Calculated properties

α-HgS (temperature: 900, bands: hse06, carriers: electrons, doping: 19) was studied in strained cells' levels (r2SCAN, without spin-orbit coupling), where its electrons' deformation potential equals 1.7 eV. Rb2Na2Sn2Sb2BrCl (P-3m1) was studied in strained cells' levels (r2SCAN, without spin-orbit coupling), where its electrons' deformation potential equals 2.1 eV. Within strained cells' levels (r2SCAN, without spin-orbit coupling), rhombohedral Bi2SnMg4Ca (R-3m) (temperature: 900, bands: hse06, carriers: electrons, doping: 19) is found to have an electrons' deformation potential of 4.1 eV. orthorhombic LaNa6Sb3 (Immm) was studied in strained cells' levels (r2SCAN, without spin-orbit coupling), where its electrons' deformation potential equals 0.9 eV. Within strained cells' levels (r2SCAN, without spin-orbit coupling), trigonal Zn3CuLuCaAs4 (P3m1) (temperature: 900, bands: hse06, carriers: electrons, doping: 19) is found to have an electrons' deformation potential of 3.7 eV. Within strained cells' levels (r2SCAN, without spin-orbit coupling), orthorhombic AlCsSb4 (Pnma) (temperature: 600, bands: hse06, carriers: electrons, doping: 19) is found to have an electrons' deformation potential of 3.8 eV. tetragonal GaInRb2Te4 (I-42m) (temperature: 600, bands: hse06, carriers: electrons, doping: 19) was studied in strained cells' levels (r2SCAN, without spin-orbit coupling), where its electrons' deformation potential equals 1.5 eV. Within strained cells' levels (r2SCAN, without spin-orbit coupling), trigonal Cu2BaSiTe4 (P3121) (temperature: 600, bands: hse06, carriers: electrons, doping: 19) is found to have an electrons' deformation potential of 1.9 eV. tetragonal SiTe2 (I-42d) (temperature: 900, bands: hse06, carriers: electrons, doping: 19) was studied in strained cells' levels (r2SCAN, without spin-orbit coupling), where its electrons' deformation potential equals 1.0 eV. hexagonal Mo3Zn2O8 (P63mc) was studied in strained cells' levels (r2SCAN, without spin-orbit coupling), where its electrons' deformation potential equals 0.8 eV. monoclinic AuCuAs2Te2 (P21/c) was studied in strained cells' levels (r2SCAN, without spin-orbit coupling), where its electrons' deformation potential equals 2.0 eV. monoclinic As2SeS2 (P21/c) was studied in strained cells' levels (r2SCAN, without spin-orbit coupling), where its electrons' deformation potential equals 1.4 eV. orthorhombic Sn3RbSb3 (Pnma) (temperature: 900, bands: hse06, carriers: electrons, doping: 19) was studied in strained cells' levels (r2SCAN, without spin-orbit coupling), where its electrons' deformation potential equals 1.9 eV. tetragonal ZrBaN2 (P4/nmm) (temperature: 300, bands: hse06, carriers: electrons, doping: 19) was studied in strained cells' levels (r2SCAN, without spin-orbit coupling), where its electrons' deformation potential equals 3.1 eV. monoclinic Ga4Ge3SiO8N4 (P2) (temperature: 300, bands: hse06, carriers: electrons, doping: 19) was studied in strained cells' levels (r2SCAN, without spin-orbit coupling), where its electrons' deformation potential equals 8.8 eV. Within strained cells' levels (r2SCAN, without spin-orbit coupling), monoclinic Se2S (P2/c) (temperature: 900, bands: hse06, carriers: electrons, doping: 19) is found to have an electrons' deformation potential of 1.9 eV. Within strained cells' levels (r2SCAN, without spin-orbit coupling), Cd2SbAs (Pca21) (temperature: 600, bands: hse06, carriers: electrons, doping: 19) is found to have an electrons' deformation potential of 3.0 eV. sulvanite-type VCu3Te4 (P-43m) (temperature: 600, bands: hse06, carriers: electrons, doping: 19) was studied in strained cells' levels (r2SCAN, without spin-orbit coupling), where its electrons' deformation potential equals 1.2 eV. trigonal SnPbCaSe3 (P3m1) (temperature: 600, bands: hse06, carriers: electrons, doping: 19) was studied in strained cells' levels (r2SCAN, without spin-orbit coupling), where its electrons' deformation potential equals 3.6 eV. ZrBr2 (P63/mmc) (temperature: 600, bands: hse06, carriers: electrons, doping: 19) was studied in strained cells' levels (r2SCAN, without spin-orbit coupling), where its electrons' deformation potential equals 2.4 eV. orthorhombic Sn3CsAs3 (Pnma) (temperature: 900, bands: hse06, carriers: electrons, doping: 19) was studied in strained cells' levels (r2SCAN, without spin-orbit coupling), where its electrons' deformation potential equals 2.4 eV. rhombohedral SnInAsSe (R3m) (temperature: 300, bands: hse06, carriers: electrons, doping: 19) was studied in strained cells' levels (r2SCAN, without spin-orbit coupling), where its electrons' deformation potential equals 1.6 eV. Within strained cells' levels (r2SCAN, without spin-orbit coupling), ilmenite-type ZnGeO3 (R-3) (temperature: 300, bands: hse06, carriers: electrons, doping: 19) is found to have an electrons' deformation potential of 9.6 eV. tetragonal AuMgAgSiTe4 (I-4) (temperature: 600, bands: hse06, carriers: electrons, doping: 19) was studied in strained cells' levels (r2SCAN, without spin-orbit coupling), where its electrons' deformation potential equals 5.2 eV.